Simulation summary

Q: What does rev-vdW-DF2 give for the rhodium complex Rh(cyclo-CCHCHCHCH)(C2H4)2 adsorbed on the (111) face of Rh?
A: The shortest bond from adsorbate Rh to surface Rh is 2.63 Å, the shortest bond from adsorbate C to surface Rh is 2.05 Å, the longest Rh-C bond length within the adsorbate is 2.20 Å and the longest C-C bond length within the adsorbate is 1.49 Å.